Calculated properties

In2LuAlSe4S2 [P1] | r²SCAN+SOC | formation energy -1.10 eV/atom
TiNH [F-43m] | PET-OMAD-S (machine-learned potential) | lowest optical phonon at the zone centre (negative if imaginary) 382.0 cm⁻¹
ordered Mg0.5Hg0.5SnP2 [I-4], -1.6% [001] uniaxial strain | DFT-PBEsol | energy relative to the unstrained cell 0.934 meV/atom | uniaxial stress, positive in tension -0.735 GPa
SrTeF6 [C2/m] | DFT-HSE06 | formation energy -2.80 eV/atom
CuInSb [Fmmm] | DFT-HSE06 (remark: doubtful: it includes the strain energy of another functional's geometry) | formation energy 0.08 eV/atom
wurtzite InSb [P63mc], [0001], [1-100] shear strain component = +3% | DFT-PBEsol | lowest optical phonon at the zone centre (negative if imaginary) 27.85 cm⁻¹
stannite Cu2MnSnSe4, +2% biaxial strain parallel to (001) | DFT-PBEsol (remark: without LO-TO splitting) | highest zone-center phonon 227 cm-1
PbGe2Si5 [Cm] | DFT-r2SCAN | lowest optical phonon at the zone centre (negative if imaginary) 52.15 cm⁻¹